HSE06 on r2SCAN geometries run on amorphous Ga-Zn-O with Ga:Zn = 1:2, Zn atom (bonded to 4 O at 1.96 to 2.16 Å), defect-free, quenched sample 4 (remark: such values missed their lab check; a learned potential made the glass) finished: quadrupole coupling C_Q of ⁶⁷Zn = 31.8 MHz
HSE06 on r2SCAN geometries run on amorphous Ga-Zn oxide (Ga:Zn = 1:5), Zn atom (bonded to 4 O; 3.28 Å from the defect) at an O vacancy holding one H (charge +1; as H on metal; the missing O was bonded to 1 Ga and 3 Zn; nearest metals Zn at 1.9 Å, Ga at 2.0 Å, Zn at 2.0 Å, Zn at 2.4 Å and Zn at 3.1 Å) (remark: such values missed their lab check; a learned potential made the glass) finished: quadrupole coupling C_Q of ⁶⁷Zn = -20.1 MHz
HSE06 on r2SCAN geometries run on amorphous In-Zn-O with In:Zn = 1:2, Zn atom (bonded to 4 O; 3.88 Å from the defect) at interstitial H (charge -1; as H on metal; nearest metals In at 1.8 Å, Zn at 1.9 Å, Zn at 2.1 Å, In at 2.9 Å and In at 2.9 Å) (remark: such values missed their lab check; a learned potential made the glass; usually not the lowest form at this charge) finished: quadrupole coupling C_Q of ⁶⁷Zn = 22.7 MHz
r²SCAN run on amorphous Ga-Zn oxide (Ga:Zn = 1:1), Zn atom (bonded to 4 O; 3.64 Å from the defect) at interstitial H (charge +1; as a hydroxyl; nearest metals Ga at 2.4 Å, Ga at 2.4 Å, Zn at 2.5 Å, Zn at 2.6 Å and Zn at 2.9 Å) (remark: such values missed their lab check; a learned potential made the glass) finished: quadrupole coupling C_Q of ⁶⁷Zn = 32.8 MHz, field-gradient asymmetry η = 0.29
r²SCAN run on amorphous In-Zn-O with In:Zn = 1:5, Zn atom (bonded to 3 O; to 4 O without the defect; 1.90 Å from the defect) at an O vacancy (charge 0; the missing O was bonded to 1 In and 3 Zn; nearest metals Zn at 1.7 Å, Zn at 1.9 Å, Zn at 2.0 Å, In at 2.6 Å and Zn at 3.1 Å) (remark: such values missed their lab check; a learned potential made the glass; it may ionize in a larger cell) finished: quadrupole coupling C_Q of ⁶⁷Zn = -25.0 MHz, field-gradient asymmetry η = 0.53